First-principles data

Crystal & Space group & Functional & Result & observed \\
\hline
hexagonal BiF₃ & P6₃/mmc & r2SCAN shifted to the HSE06 gap with spin–orbit coupling & refractive index at long wavelengths 1.93; electronic permittivity 3.74; refractive index at 589 nm 1.98; birefringence at long wavelengths 0.038; birefringence at 589 nm 0.044; Abbe number 31 & BiF3 (phase not stated): refractive index = 1.74 (at 589 nm) \\
RbLi6OsO6 & R-3m & r2SCAN shifted to the HSE06 gap & refractive index at long wavelengths 1.92; electronic permittivity 3.68; refractive index at 589 nm 1.97; birefringence at long wavelengths 0.044; birefringence at 589 nm 0.051; Abbe number 19 & - \\
monoclinic BiGdO₄ & P2₁/c & r2SCAN shifted to the HSE06 gap & refractive index at long wavelengths 2.26; electronic permittivity 5.12; refractive index at 589 nm 2.44; birefringence at long wavelengths 0.088; birefringence at 589 nm 0.119; onset of direct absorption at 1 per μm 2.39 eV & - \\
tetragonal PbRb₂P₄O₁₂ & I-4 & r2SCAN shifted to the HSE06 gap & refractive index at long wavelengths 1.62; electronic permittivity 2.64; refractive index at 589 nm 1.64; birefringence at long wavelengths 0.020; birefringence at 589 nm 0.022; Abbe number 56 & - \\
Li4MnTiW2O12 & P1 & r2SCAN+U shifted to the HSE06 gap & refractive index at long wavelengths 2.34; electronic permittivity 5.49; refractive index at 589 nm 2.47; birefringence at long wavelengths 0.009; birefringence at 589 nm 0.009; Abbe number 13 & - \\
triclinic AgPuP₂O₈ & P-1 & r2SCAN shifted to the HSE06 gap & refractive index at long wavelengths 1.89; electronic permittivity 3.58; refractive index at 589 nm 2.03; birefringence at long wavelengths 0.214; birefringence at 589 nm 0.363; onset of direct absorption at 1 per μm 2.36 eV & - \\
rhombohedral InScBi₂O₆ & R3 & r2SCAN shifted to the HSE06 gap with spin–orbit coupling & refractive index at long wavelengths 2.25; electronic permittivity 5.06; refractive index at 589 nm 2.35; birefringence at long wavelengths 0.068; birefringence at 589 nm 0.088; Abbe number 16 & - \\
rhombohedral Np₃Tl₂RbO₁₂ & R-3m & r2SCAN shifted to the HSE06 gap with spin–orbit coupling & refractive index at long wavelengths 2.20; electronic permittivity 4.85; refractive index at 589 nm 2.40; birefringence at long wavelengths 0.099; birefringence at 589 nm 0.268; onset of direct absorption at 1 per μm 2.29 eV & - \\